DFT results

formula; symmetry; system; functional; τ_e at 2 eV (G₀W₀) [fs]; inelastic mean free path of electrons at 2 eV from one-shot GW [nm]; quasihole lifetime at 2 eV from one-shot GW [fs]; hot-hole inelastic mean free path λ_h at 2 eV from one-shot GW [nm]; inelastic mean free path of electrons at 5 eV from one-shot GW [nm]
trigonal Sc3CsTe4; P-3m1, #164; start: r²SCAN; G0W0 from r²SCAN; 1.6; 0.3; 11.5; 3.8; 0.6